First-principles data

## the reaction SiH2I2* → SiH2I* + I* on Ni/Si-terminated NiSi(111) precovered with 1.9 (EtCp) per nm², 1.54 nm² cell
RPBE//rev-vdW-DF2 results
reverse activation barrier from the separately adsorbed products: 1.66 eV
energy of the transition state relative to the gas-phase reactant: 0.39 eV

## the reaction N2H4* + F* → NH2NH* + HF* on Mo(321) precovered with 10.8 F per nm², 1.11 nm² cell
optB88-vdW//rev-vdW-DF2 results
remark: the same calculation in rev-vdW-DF2 missed its lab check on clean surfaces' barriers
reverse activation barrier from the separately adsorbed products: 0.55 eV

## the reaction CH3OH* → CH3O* + H* on Ir(211) precovered with 12.8 F per nm², 1.09 nm² cell
rev-vdW-DF2 results
remark: this method missed its lab check on clean surfaces' barriers; the layer rearranges into a higher form than its reference, and a lower one may exist; the barrier may be far too high, as the path may not begin at the reactant's lowest pose
reverse activation barrier from the separately adsorbed products: 0.62 eV

## reaction CH* → C* + H* on Co/Si-terminated CoSi(100) precovered with 15.4 Si per nm², lateral cell area: 1.17 nm²
RPBE//rev-vdW-DF2 results
remark: the surface itself rearranges; the layer rearranges into a higher form than its reference, and a lower one may exist
reverse activation barrier from the separately adsorbed products: 1.35 eV

## decomposition of SiH3CH3* to CH3* + SiH3* on Si-covered Ru/Si-terminated RuSi(110) (CsCl structure type) at 14.4 Si/nm², lateral cell area: 0.97 nm²
RPBE//rev-vdW-DF2 results
remark: the surface itself rearranges; the layer rearranges into a higher form than its reference, and a lower one may exist
reverse activation barrier from the separately adsorbed products: 2.71 eV

## CH3CH2OH* → CH3CHOH* + H* on Rh(111) precovered with 3.0 CH2CHCH2/nm², lateral cell area: 1.01 nm²
RPBE//rev-vdW-DF2 results
reverse activation barrier from the separately adsorbed products: 0.47 eV